First-principles data

Rn in Im-3m, No. 229, under 1.5 GPa
functional: r2SCAN+D3(BJ)
atomic volume: 54.1 Å³ per atom

SrBi3Fe3TiO12 in R3, No. 146
functional: HSE06 hybrid DFT
largest atomic spin magnetic moment: 4.168 μ_B

Sc4In4Te7Se in R3m, No. 160
functional: PET-OMAD-S (machine-learned potential)
formation energy from the elements: -0.87 eV atom⁻¹

FeCoAs in P-62m
functional: DFT-LDA
density of states within about 0.2 eV of the Fermi energy: 0.701 states/eV per atom
spin polarization around the Fermi energy: -73.95 %
largest atomic spin magnetic moment: 1.871 μ_B

Ga4NPAs2 in P3m1, No. 156
functional: vdW-DF-C09
calculated electronic band gap: 0.00 eV

W2Mn3Au in P6_3/mmc, No. 194
functional: MACE-MPA-0 (machine-learned potential)
isotropic shear modulus μ (Hill approximation): 78.29 GPa
isotropic Young's modulus in the Voigt–Reuss–Hill (VRH) scheme: 213.3 GPa
elastic stiffness c11: 388.5 GPa
elastic stiffness c12: 217.5 GPa
elastic stiffness c13: 194.1 GPa
elastic stiffness c33: 348.0 GPa

GeP2O6F2 in P-3, No. 147
functional: PBEsol+D3
remark: doubtful: it includes the strain energy of another functional's geometry
formation energy from the elements: -2.21 eV atom⁻¹

Rh2Co in C2/m, No. 12
functional: GGA-PBEsol
unit-cell parameter a: 9.576 Å
b: 2.652 Å
lattice constant c: 6.188 Å
calculated density: 11.56 g/cc
average nearest-neighbor distance: 2.554 Å
lattice parameter β (conventional cell): 104.5 deg

Sb4As2SeS2 in P-1, C2/m order
functional: optB88-vdW
density of states within about 0.4 eV of the Fermi energy: 0.186 states/eV per atom

C7H5As in Pc, No. 7
functional: HSE06+D3
calculated min. direct gap: 3.703 eV
isotropic shear modulus μ (Hill approximation): 2.66 GPa
isotropic Young's modulus in the Voigt–Reuss–Hill (VRH) scheme: 7.03 GPa
Poisson's ratio (Hill): 0.324

MAX-phase V2GaC
functional: v2-sregTM
density of states within about 0.2 eV of the Fermi energy: 0.573 states/eV per atom

Y4C3 in I-43d
functional: GGA-PBEsol
electron effective mass: 0.12 m0

FeCo2Pt4Ni in P2/m, No. 10
functional: PET-OMat-S (machine-learned potential)
formation energy from the elements: -0.14 eV atom⁻¹

VSi2C3 in Cmc21, Cmc21 order with 44% unlike pairs
functional: r2SCAN meta-GGA
unit-cell parameter a: 3.115 Å
b: 16.64 Å
lattice constant c: 5.019 Å
calculated density: 3.655 g/cc
average nearest-neighbor distance: 1.896 Å

LaPtPb2Si in I4mm, No. 107
functional: HSE06 hybrid DFT
formation energy from the elements: -0.56 eV atom⁻¹

MgCd3O4 in Cmmm, No. 65, Imma-ordered
functional: LDA (VWN)
remark: doubtful: it includes the strain energy of another functional's geometry
relative energy vs. Cmmm ordering: -0.003 meV atom⁻¹

Ru7Co in Fm-3m, No. 225
functional: HSE03
bulk modulus B: 341 GPa

MgPb3S4 in C2/m, No. 12
functional: TPSSh
calculated electronic band gap: 1.18 eV

Mg2ScCd in I4/mmm, No. 139
functional: PET-OMat-S (machine-learned potential)
lowest optical phonon frequency at Γ (imaginary shown as negative): 63.52 cm^-1

Sn2Se3 in C2/c
functional: r2SCAN meta-GGA
atomic volume: 28.8 Å³ per atom

RuCoNiCu2Al5 in Amm2, -1.2% uniaxial strain along [001]
functional: r2SCAN meta-GGA
net magnetization: 0.05 μB per atom

MgCdRh8Zn4Si2 in I4/mmm, +4.5% shear strain between [001] and [100]
functional: GGA-PBEsol
density of states within about 0.4 eV of the Fermi energy: 0.346 states/eV per atom
ΔE vs. the undeformed cell: 9.100 meV atom⁻¹
shear stress σ_s: 4.819 GPa

cubic SrNbO3, (001)-plane biaxial strain: +2%
functional: optB88-vdW
density of states within about 0.2 eV of the Fermi energy: 0.257 states/eV per atom

Pb2MnGa2O6 in R-3m, No. 166, under 5 GPa
functional: TASK
calculated electronic band gap: 0.00 eV

NaTlO in Pmmn, No. 59
functional: MACE-MPA-0 (machine-learned potential)
remark: doubtful: it relaxed to a cell whose proportions differ from the given one's by over 8%
bulk modulus B: 17 GPa

MgLi2SiTe4 in I-42m, No. 121
functional: SCAN
electron effective mass: 0.38 m0

LuAu3As2 in C2/m, at 7.5 GPa
functional: GGA-PBEsol
longest center-to-vertex distance in the Lu coordination polyhedron: 3.469 Å
volumetric change: -7.024 %

TaW3Se8 in Pmm2, No. 25, under biaxial strain of +1.6% in the (010) plane, other dimensions fixed
functional: GFN1-xTB (tight binding)
density of states within about 0.4 eV of the Fermi energy: 0.443 states/eV per atom

AlSr2NbO6 in P4/mmm, No. 123, P4/mmm-ordered, unlike-pair fraction 67%
functional: SevenNet-l3i5 (machine-learned potential)
atomic volume: 12.4 Å³ per atom

RbSc2TlSe4 in P-6m2, No. 187
functional: GGA-PBEsol
directionally averaged hole effective mass (harmonic mean): 0.469 m0

IrPb2 in Fm-3m
functional: PET-MAD-S 1.6 (machine-learned potential)
bulk modulus B: 88 GPa

MnZnGa4O8 in F-43m, No. 216, (111)-plane biaxial strain: +2%
functional: r2SCAN meta-GGA
electron effective mass: 0.25 m0